Calculated properties

- YIn2BiSeS3 (space group Pm): r2SCAN cell volume per atom 28.0 Å³/atom